DFT results

Compound  Symmetry  Case  experimental value  Method  Remark  Result
GeSi5  P3m1, no. 156  substitutional In on the Si site (InSi) (site 4 of 10), doped with 2.5% indium  -  PBE  -  unit-cell parameter a 3.899 Å; c-axis lattice parameter 19.38 Å; avg. dopant–NN distance (4 neighbors) 2.552 Å; ΔV_atom/V_atom 1.200 %
CrB-type NbB  Cmcm  -  -  PBE  -  mean density of states in a window of roughly ±0.4 eV centred on EF 0.234 states/eV per atom
ReSSe  P-3m1  sheet, 1 layer  -  PBE+D3(BJ)  -  mean nearest-neighbour distance 2.444 Å; distance between the outermost atomic planes 3.459 Å; unit-cell parameter a 3.082 Å
BiSbSe3  R3m, no. 160  -  -  PET-OMat-S+D3(BJ) (machine-learned potential)  -  elastic stiffness coefficient c44 22.14 GPa; isotropic Poisson ratio (VRH) 0.288
MoO6W  Pm, no. 6  atomically thin sheet, 1 layer thick  -  PBE  doubtful  electron affinity 7.56 eV
NaCl-type lithium iodide(110) slab  -  4.2 Å thick film  LiI (Fm-3m): electron affinity = 1.4 eV  LAK  -  electron affinity 1.97 eV
O2SnSr(010) slab  P2_1/m, no. 11  8.9 Å thick film  -  PBE  -  ionization potential 3.90 eV
umangite (Cu3Se2)  -  (100)-oriented surface, 12.5 Å thick film  -  PBEsol  -  surface energy σ 1.15 J m⁻²
AsLiSe2(010) slab  Cc, no. 9  5.4 Å thick film  -  r2SCAN+D3(BJ)  -  electron affinity 4.33 eV
Li3SbO4  I4/mmm  (100) surface, 10.4 Å film  -  PBEsol  -  surface energy σ 0.66 J m⁻²
MoP  P3m1  As substituting for P, under -0.8% of biaxial strain in the (0001) plane, 1 in 18  -  PET-MAD-S 1.6 (machine-learned potential)  -  energy of substitution 0.97 eV
CGeSi2  Pmn2_1, no. 31  -  -  PBE  doubtful: it includes the strain energy of another functional's geometry  ΔHf 0.19 eV per atom
Cu2Sb-type MnAlGe  P4/nmm  (001) surface, 11.7 Å film  -  LDA  -  mean density of states in a window of roughly ±0.2 eV centred on EF 0.712 states/eV per atom; spin polarisation near the Fermi level -29.36 %; maximum spin magnetic moment on a single atom 1.823 μB
Al3P2As  P3m1  (11-20) surface, 5.9 Å film  -  PBE  -  electron affinity 5.10 eV
NbSe8Ta3  P-6m2, no. 187  neutral Se-site vacancy (VSe) (site 4 of 4), supercell size: 36 atoms  -  PBE+D3(BJ)  -  mean density of states in a window of roughly ±0.4 eV centred on EF 0.511 states/eV per atom
AlN2Sc  Cm, no. 8  substitutional Ti on the Sc site (TiSc) (site 3 of 3), 1 in every 6 substituted  -  HSE06  -  theoretical largest eigenvalue gap in the neighborhood of the Fermi level 2.668 eV; theoretical E_gap (HOMO-LUMO) 1.518 eV; net spin magnetisation per cell 1 μB; maximum spin magnetic moment on a single atom 0.708 μB
AsHg2I  R3m, no. 160  atomically thin sheet, 1 layer thick  -  r2SCAN+D4  -  mean density of states in a window of roughly ±0.2 eV centred on EF 0.044 states/eV per atom
LiNaO6Ta2  R3, no. 146  substitutional Mg on the Li site (MgLi), 1 in every 4 substituted  -  PBEsol  doubtful  energy of substitution 0.10 eV
BiGa2SbTe6  Pm, no. 6  atomically thin sheet, 1 layer thick  -  PBE+D3(BJ)  -  mean nearest-neighbour distance 2.700 Å; distance between the outermost atomic planes 8.356 Å; unit-cell parameter a 4.240 Å; unit cell dimension b 6.928 Å
Al2GaInO6  Cm, no. 8  -  -  HSE06  -  theoretical bandgap 4.65 eV
GeIn2Te4  R3m, no. 160  -  -  rev-vdW-DF2  -  theoretical bandgap 0.00 eV
O4SiSn  P-42_1m, no. 113  neutral Si-site vacancy (VSi), 24-atom supercell, referenced to the pure elements  -  SevenNet-0 (machine-learned potential)  -  formation energy E_f 12.97 eV
Ge2O8SiSn  Cmmm, no. 65  neutral O-site vacancy (VO) (next to 2 Ge and 1 Sn), supercell size: 24 atoms  -  HSE06@PBE  -  theoretical largest eigenvalue gap in the neighborhood of the Fermi level 3.255 eV; theoretical E_gap (HOMO-LUMO) 3.255 eV
trigonal selenium  -  -  band gap = 1.74 eV (hexagonal, 300 K)  PBEsol+D3(BJ)  -  theoretical largest eigenvalue gap in the neighborhood of the Fermi level 0.825 eV; theoretical E_gap (HOMO-LUMO) 0.825 eV